Computed values

With GGA-PBEsol, we obtain for Co3Ir (space group Pm-3m) a Poisson's ratio (Hill average) of 0.223, a longitudinal speed of sound in a polycrystal of 5.614 km/s, a transverse speed of sound in a polycrystal of 3.351 km/s and an elastic Debye temperature of 494.0 K.
Calculations on rock-salt HfN (space group Fm-3m) with WC yield a Poisson's ratio (Hill average) of 0.255, a longitudinal speed of sound in a polycrystal of 6.048 km/s, a transverse speed of sound in a polycrystal of 3.466 km/s and an elastic Debye temperature of 508.1 K. Measurements on it find a Poisson's ratio of 0.25 (cubic) and a Debye temperature of 291 K (NaCl type, 298 K, diffraction, X-ray Debye-Waller factors).